First-principles data

HSE06 (relaxed in HSE06) predicts that interstitial O₂ in amorphous Ga-Zn-O (Ga:Zn = 2:1) (at a void-edge site hosting molecular O₂ (S = 1) at q = 0, neither O coordinated to a metal) (remark: a learned potential made the glass; not checked against measurements, and a related check on crystals missed; one site in one model) has an effective electron correlation energy (U) of -0.36 eV.

r2SCAN+rVV10 gives an F atom (in F4S; bonded to S, and to La of the surface; F-S 1.85 Å, F-surface La 2.73 Å) of reacted SF6 (split into F4S (on La) and 2 × F (on La)) on bare hexagonal La2O3(0001) (coverage 0.83 per nm²) (remark: other products may be lower) a height along the surface normal, measured from the adsorbate-free slab's topmost heavy atom of 1.5 Å.